Compound, Symmetry, Theory, Formation enthalpy [eV atom⁻¹]
orthorhombic ZrFeP, Pnma, MACE-MPA-0 (machine-learned potential), -1.07